trigonal InGaTeO6 in P321, No. 150 | G₀W₀@r2SCAN | computed direct–fundamental quasiparticle gap difference (G₀W₀, electron–hole interaction neglected): 0.00 eV